DFT results

Formula  Symmetry  System  Method  Remark  Result
LiYS2  I41/amd  -  DFT-r2SCAN  -  calculated smallest direct gap 2.422 eV
RbDyO2  R-3m, no. 166  -  DFT-HSE06  -  near-Fermi-level density of states (DOS, window half-width ≈ 0.2 eV) 0.558 states/eV per atom; spin polarization near the Fermi level -100 %; largest atomic spin magnetic moment 4.919 μB
MnSi2  I4/mmm  (001) surface, 14.6 Å film  HISS  -  near-Fermi-level density of states (DOS, window half-width ≈ 0.2 eV) 0.208 states/eV per atom; spin polarization near the Fermi level -14.84 %; largest atomic spin magnetic moment 2.990 μB
PtPd5  C2/m, no. 12  neutral N_{i} defect, 36-site supercell  r²SCAN+SOC  -  near-Fermi-level density of states (DOS, window half-width ≈ 0.4 eV) 1.373 states/eV per atom
Ba3AlO5  I4/mcm, no. 140  Zn_{Al} defect, on 1 of 8 sublattice sites  DFT-HSE06  -  near-Fermi-level density of states (DOS, window half-width ≈ 0.4 eV) 0.573 states/eV per atom
rhombohedral KNbO3  R3m, rhombohedral  Rb atom occupying a K lattice site, on 1 of 7 sublattice sites  PET-MAD-S 1.6 (machine-learned potential)  -  substitutional energy 0.39 eV
ZrTi2PdSi4  Pm, no. 6  Ge_{Si} defect (next to 2 Pd, 2 Si and 4 Ti), doped with 12.5% germanium  DFT (LDA)  -  near-Fermi-level density of states (DOS, window half-width ≈ 0.4 eV) 0.522 states/eV per atom
SrRhGa  P4/nmm  (100) surface, 17.4 Å film  DFT-HSE06  doubtful: it includes the strain energy of another functional's geometry  γ_surf 1.01 J/m^2
La2MnRh3Sb4  C222  -  DFT-r2SCAN  -  near-Fermi-level density of states (DOS, window half-width ≈ 0.4 eV) 0.455 states/eV per atom; spin polarization near the Fermi level -2.25 %; largest atomic spin magnetic moment 4.074 μB
hexagonal WSi2  P6222  V substituting for Si, 1 in 18  revM06  doubtful  total magnetization of the cell 0.500 μB; largest atomic spin magnetic moment 1.104 μB
Rh2CoAl  P3m1  -  DFT-PBEsol  -  bulk modulus 221 GPa
Cd3Hg2Se3S2  Cm, no. 8  -  PET-MAD-S 1.6 (machine-learned potential)  -  arithmetic mean of the Voigt and Reuss shear moduli 14.28 GPa; polycrystalline Young's modulus (Hill) 39.19 GPa; Γ-point frequency of the computational cell's topmost phonon branch 271.1 cm^-1; ΔH_mix relative to Cd3Hg2Se5 (Imm2) and Cd3Hg2S5 (Imm2) 6.786 meV per atom; Poisson's ratio (Voigt–Reuss–Hill average) 0.372; longitudinal wave speed cL in a polycrystal 3.357 km/s